| crystal | case | theory | remark | result |
|---|---|---|---|---|
| carbon substituting for oxygen together with added hydrogen near the amorphous HfO2/amorphous In3GaZn2O8 interface | in the amorphous In3GaZn2O8, 0.5 Å away from interface 1 | HSE | one site in one model | net spin moment, q = +1 0.00 Bohr magnetons |
| O vacancy near the interface of orthorhombic HfO2(100) on amorphous SiO2 | at a depth of 1.8 Å inside the orthorhombic HfO2, measured from interface 2, with 3 Hf nearest neighbours | HSE | one site in one model | net spin moment, q = +2 0.00 Bohr magnetons; d_min(Hf–Hf) across the vacancy, q = +2 3.66 angstrom |
| interfacial In dangling bond backed by two P and one O, with F added, in Al2O3 on In-terminated InP(001) | InP side, 0.4 Å from interface 1, i.e. the upper (001) face of InP with cation termination meeting Al2O3 | HSE | one site in one model; the passivant also bonds to other atoms | net spin moment, q = 0 0.00 Bohr magnetons; nearest-neighbour distance of the F atom (F–In), q = 0 2.182 angstrom; atomic charge of F in the intrinsic atomic orbital basis, charge state 0 -0.56 e |
| V_As–O complex near the Al2O3/cation-terminated In0.5Ga0.5As(001) interface | In0.5Ga0.5As side, 2.0 Å from interface 1, i.e. the upper (001) face of In0.5Ga0.5As with cation termination meeting Al2O3 | HSE | one site in one model | net spin moment, q = 0 1 Bohr magnetons; nearest-neighbour distance of the O atom (O–Ga), q = 0 1.883 angstrom; atomic charge of O in the intrinsic atomic orbital basis, charge state 0 -0.78 e; largest Hirshfeld atomic magnetic moment, on In, in charge state 0 0.32 Bohr magnetons |
| regular Hf atom (as a self-trapping site) near the interface of HfO2/nitrided SiO2 on Si(001) | 3.3 Å into amorphous HfO2 from interface 3 (the second SiO2/HfO2 interface), site bonded to 5 O | HSE | one site in one model | net spin moment, q = 0 0.00 Bohr magnetons |
| an O vacancy with added H near the interface of Al2O3 on GaN(0001) | 2.7 Å into the amorphous Al2O3 from interface 1, the Ga face, (0001), of GaN against Al2O3 | HSE | one site in one model; the passivant doesn't stay bonded at the defect; its depth differs with its charge | net spin moment, q = +3 0.00 Bohr magnetons; nearest-neighbour distance of the H atom (H–O), q = +3 0.963 angstrom; atomic charge of H in the intrinsic atomic orbital basis, charge state +3 0.40 e |
| an O vacancy with added H near the interface of orthorhombic Hf0.5Zr0.5O2(100) on amorphous SiO2 | 3.0 Å into the orthorhombic Hf0.5Zr0.5O2 from interface 1 | HSE | one site in one model | net spin moment, q = +1 0.00 Bohr magnetons; nearest-neighbour distance of the H atom (H–Hf), q = +1 2.086 angstrom; atomic charge of H in the intrinsic atomic orbital basis, charge state +1 -0.35 e |
| O-vacancy defect near the interface of an amorphous Y2O3 film on amorphous SiO2 | a-SiO2 side, 4.3 Å from interface 1, site with 2 Si nearest neighbors | HSE | one site in one model | net spin moment, q = 0 0.00 Bohr magnetons; d_min(Si–Si) across the vacancy, q = 0 2.39 angstrom |
| H_i near the Al2O3/Al0.25Ga0.75N(0001) interface | N-face (000-1) Al0.25Ga0.75N/amorphous Al2O3 interface 2, 4.6 Å on the a-Al2O3 side, bonded to 1 O in charge state +1, to 2 Al in charge state -1 | HSE | one site in one model; its depth differs with its charge | net spin moment, q = +1 0.00 Bohr magnetons; nearest-neighbour distance of the H atom (H–O), q = +1 0.984 angstrom; atomic charge of H in the intrinsic atomic orbital basis, charge state +1 0.40 e |
| Ga dangling bond (backed by three N) with Ge in place of the Ga near the interface of HfO2 on GaN(0001) | distance from interface 1 0.7 Å, within GaN, (0001) Ga-face in contact with HfO2 | HSE | one site in one model | net spin moment, q = +1 1 Bohr magnetons; nearest-neighbour distance of the Ge atom (Ge–N), q = +1 1.900 angstrom; atomic charge of Ge in the intrinsic atomic orbital basis, charge state +1 0.98 e; largest Hirshfeld atomic magnetic moment, on Ge, in charge state +1 0.53 Bohr magnetons |
| Si vacancy with added 2 H near the interface of pseudomorphic Si0.75Ge0.25 on Si(001) | within Si0.75Ge0.25, 3.4 Å from interface no. 1 | HSE | one site in one model | net spin moment, q = -2 0.00 Bohr magnetons |
| N dangling bond (backed by two Si) with added CH3 near the interface of nitrided SiO2 on Si(001) | in the amorphous SiO2, 2.0 Å away from interface 2 | HSE | one site in one model | net spin moment, q = 0 0.00 Bohr magnetons |
| one Ar atom on free-standing graphene with a divacancy | at the transition state for passing through | HSE06-D3(BJ) on r2SCAN+rVV10 geometries | bonds of the sheet break open; the top is a crossing of two spin states, not a saddle; the spin crossing may be too high | total spin moment Ms 2 Bohr magnetons |
| interstitial O atom in the vicinity of the a-ZrO2/a-Al2O3 interface | 3.2 Å from interface 2 in a-ZrO2, bonded to 2 O for q = +2 and to 3 Zr for q = -2 | HSE | one site in one model; the defect moves or rebonds away from this site; its depth differs with its charge | net spin moment, q = -1 1 Bohr magnetons; nearest-neighbour distance of the O atom (O–Zr), q = -1 2.075 angstrom; atomic charge of O in the intrinsic atomic orbital basis, charge state -1 -0.73 e; largest Hirshfeld atomic magnetic moment, on O, in charge state -1 0.66 Bohr magnetons |
| an O vacancy near the interface of amorphous SiO2 on β-Ga2O3(-201) | 1.0 Å into the β-Ga2O3 from interface 1, at a site bonded to 3 Ga + 1 Si | HSE | one site in one model | net spin moment, q = 0 0.00 Bohr magnetons; d_min(Ga–Ga) across the vacancy, q = 0 3.23 angstrom |
| H_i near the SiO2/GaN(1-100) interface | 0.1 Å inside a-SiO2 from interface 1, N coordination number 1 (q = +1) and 1 (q = -1) | HSE | one site in one model; its depth differs with its charge | net spin moment, q = +1 0.00 Bohr magnetons; nearest-neighbour distance of the H atom (H–N), q = +1 1.013 angstrom; atomic charge of H in the intrinsic atomic orbital basis, charge state +1 0.27 e |
| P_Ge at a Ge dangling-bond site backed by three Ge atoms near the Ge(001)/GeO2 interface | Ge side of interface 1, d = 0.8 Å | HSE | one site in one model | net spin moment, q = 0 0.00 Bohr magnetons; nearest-neighbour distance of the P atom (P–Ge), q = 0 2.332 angstrom; atomic charge of P in the intrinsic atomic orbital basis, charge state 0 -0.16 e |
| interstitial H near the HfO2–InP(001) interface (In-terminated InP) | 0.5 Å into the amorphous HfO2 from interface 2, the lower cation-terminated (001) face of InP against HfO2, bonded to 1 H at charge +1, bonded to 1 Hf + 1 In at charge -1 | HSE | one site in one model | net spin moment, q = -1 0.00 Bohr magnetons; nearest-neighbour distance of the H atom (H–In), q = -1 1.771 angstrom; atomic charge of H in the intrinsic atomic orbital basis, charge state -1 -0.22 e |
| Zn on Hf's site near the interface of amorphous HfO2 on amorphous InGaZnO4 | 5.5 Å into the amorphous HfO2 from interface 2, at a site bonded to 7 O | HSE | one site in one model | net spin moment, q = 0 0.00 Bohr magnetons; nearest-neighbour distance of the Zn atom (Zn–O), q = 0 1.884 angstrom; atomic charge of Zn in the intrinsic atomic orbital basis, charge state 0 1.53 e |
| one Se atom on free-standing monolayer h-BN with a four-atom hole (one N and its three neighbours) | at the transition state for passing through | r2SCAN+rVV10 | bonds of the sheet break open; the top is no saddle, but the path's highest minimum | total spin moment Ms 0.00 Bohr magnetons; size of the largest atomic magnetic moment antiparallel to the main moment, integrated over its PAW sphere 0.54 Bohr magnetons; max. local moment magnitude (PAW sphere) 0.55 Bohr magnetons |
| Si vacancy near the HfO2/Si(001) interface | 0.3 Å into the Si from interface 2, the lower (001) face of Si against HfO2, at a site bonded to 2 O + 2 Si | HSE | one site in one model | net spin moment, q = +2 0.00 Bohr magnetons; min. O-Si distance across vacancy (charge state +2) 1.62 angstrom |
| substitutional Ge on an Ga site near the amorphous Al2O3/amorphous InGa3Zn2O8 interface | a-InGa3Zn2O8 side, 0.6 Å from interface 1, site with 4 O nearest neighbors | HSE | one site in one model | net spin moment, q = -1 0.00 Bohr magnetons; nearest-neighbour distance of the Ge atom (Ge–O), q = -1 1.844 angstrom; atomic charge of Ge in the intrinsic atomic orbital basis, charge state -1 0.84 e |
| Si dangling bond (backed by two Si and one Ge) with P in place of the Si near the interface of SiO2 on Si0.5Ge0.5(001) strained to Si | within Si0.5Ge0.5, 0.8 Å from interface no. 2 | HSE | one site in one model | net spin moment, q = 0 0.00 Bohr magnetons; nearest-neighbour distance of the P atom (P–Si), q = 0 2.320 angstrom; atomic charge of P in the intrinsic atomic orbital basis, charge state 0 -0.23 e |
| H_i at the Si3N4/GaN interface for both polarities of GaN | in GaN, 3.7 Å from the Ga-face GaN(0001)/Si3N4 interface (no. 1), bonded to 1 N for q = +1 and 2 Ga for q = -1 | HSE | one site in one model; the H stays a proton, with its electrons on the stack's own atoms | net spin moment, q = 0 1 Bohr magnetons; nearest-neighbour distance of the H atom (H–N), q = 0 1.036 angstrom; atomic charge of H in the intrinsic atomic orbital basis, charge state 0 0.21 e; largest Hirshfeld atomic magnetic moment, on Ga, in charge state 0 0.30 Bohr magnetons |
| interstitial H near the HfO2–InAs(001) interface (In-terminated InAs) | 4.7 Å into the amorphous HfO2 from interface 2, the lower cation-terminated (001) face of InAs against HfO2, bonded to 1 O at charge +1, bonded to 2 Hf at charge -1 | HSE | one site in one model | net spin moment, q = -1 0.00 Bohr magnetons; nearest-neighbour distance of the H atom (H–Hf), q = -1 1.944 angstrom; atomic charge of H in the intrinsic atomic orbital basis, charge state -1 -0.28 e |
| an O vacancy with added N near the interface of amorphous ZrO2 on amorphous SiO2 | 1.2 Å into the amorphous ZrO2 from interface 1 | HSE | one site in one model; the defect moves or rebonds away from this site | net spin moment, q = +3 0.00 Bohr magnetons; nearest-neighbour distance of the N atom (N–O), q = +3 1.388 angstrom; atomic charge of N in the intrinsic atomic orbital basis, charge state +3 -0.14 e |
| one N atom on free-standing graphene with a divacancy whose 4 rim atoms are replaced by O | at the transition state for passing through | HSE06-D3(BJ) on r2SCAN+rVV10 geometries | bonds of the sheet break open; the spin state depends on the k-mesh | total spin moment Ms 1 Bohr magnetons |
| Ca_Mo in free-standing monolayer 2H-MoS2 | - | HSE | the spin is unsure; such sites, shapes and spins missed their lab check | N_↑ − N_↓ (q = 0) 2 Bohr magnetons |
| missing As atom near the Al2O3/GaAs(001) interface, As-terminated on the GaAs side | 3.6 Å into the GaAs from interface 1, the upper As-terminated (001) face of GaAs against Al2O3, at a site bonded to 4 Ga | HSE | one site in one model | net spin moment, q = +3 0.00 Bohr magnetons; d_min(Ga–Ga) across the vacancy, q = +3 4.79 angstrom |
| Ga on As's site near the interface of pseudomorphic Al0.25Ga0.75As on GaAs(001) | 0.9 Å into the GaAs from interface 1, at a site bonded to 4 Ga | HSE | one site in one model | net spin moment, q = +1 1 Bohr magnetons; d(Ga–Ga), shortest bond of the Ga atom, q = +1 2.422 angstrom; atomic charge of Ga in the intrinsic atomic orbital basis, charge state +1 -0.02 e; largest Hirshfeld atomic magnetic moment, on Ga, in charge state +1 0.23 Bohr magnetons |
| substitutional Al on an In site near the amorphous Al2O3/amorphous In3GaZn2O8 interface | a-Al2O3 side, 0.1 Å from interface 1, site with 5 O nearest neighbors | HSE | one site in one model | net spin moment, q = 0 0.00 Bohr magnetons; nearest-neighbour distance of the Al atom (Al–O), q = 0 1.815 angstrom; atomic charge of Al in the intrinsic atomic orbital basis, charge state 0 1.24 e |
| Si dangling bond (backed by three C) with added NH2 near the interface of SiO2 on the polar faces of 4H-SiC (model 3) | interface 1 (SiO2 on the silicon face, (0001), of 4H-SiC), 0.7 Å into the 4H-SiC | HSE | one site in one model; its depth differs with its charge | net spin moment, q = 0 0.00 Bohr magnetons |